DFT results

Crystal  Symmetry  System  Method  Remark  Result
CoPd  Fd-3m  (001) slab, thickness t = 7.5 Å  PW91  -  magnetic moment 1.12 μB per atom
ordered In0.5Al0.5S0.375Se0.625  Pm  -  HSE06@PBE  -  theoretical bandgap 1.74 eV
TaC  I4/mmm  under -2% of biaxial strain in the (001) plane  GGA-PBE  -  lattice parameter along the a axis 3.103 angstrom; length of lattice vector c 4.504 angstrom
NaCl-type tin antimonide  -  (001) slab, thickness t = 9.3 Å  PET-OMat-S (machine-learned potential)  -  E_surf 0.24 J/m2
ordered AuBr0.5I0.5  Amm2  Te_Br center, site fraction 1/8  PET-OMAD-S (machine-learned potential)  doubtful: it includes the strain energy of another functional's geometry  substitution energy E_sub 0.77 eV
wurtzite gallium nitride  P63mc  (10-10) slab, thickness t = 5.6 Å  PBE+D4  doubtful: it includes the strain energy of another functional's geometry  E_surf 1.86 J/m2
HfNbCrN3  P3m1  (11-20) slab, thickness t = 9.5 Å  GGA-PBE  doubtful  work function Φ 3.52 eV
ordered In0.5Al0.5P0.5As0.5  R3m  -  PET-MAD-S 1.6 (machine-learned potential)  -  volume 24.3 Å3/atom